Computed values

Q: What does BEEF-vdW, on RPBE's structures give for the (1 1 0) surface plane of Be-Zn compound BeZn₂ in P4/mmm (slab: large) (remark: relaxed again to a volume 9% larger than its try's)?
A: The energy of adsorption E_ad of chlorine at the BEEF-vdW level is -1.84 eV, the E_ads of OH (BEEF-vdW) is -1.55 eV and the BEEF-vdW adsorption energy of Cl relative to that of OH is -0.28 eV.

Task: estimate the BEEF-vdW, on RPBE's structures result for the (210) surface of MgGaAl in Pnma (slab: large).
Answer: energy of adsorption E_ad of chlorine at the BEEF-vdW level -1.40 eV, E_ads of OH (BEEF-vdW) -1.30 eV and BEEF-vdW adsorption energy of Cl relative to that of OH -0.10 eV

Task: estimate the BEEF-vdW, on RPBE's structures result for the (111) surface of RuAl6 in Cmcm (slab: large).
Answer: energy of adsorption E_ad of chlorine at the BEEF-vdW level -1.83 eV, E_ads of OH (BEEF-vdW) -1.78 eV and BEEF-vdW adsorption energy of Cl relative to that of OH -0.05 eV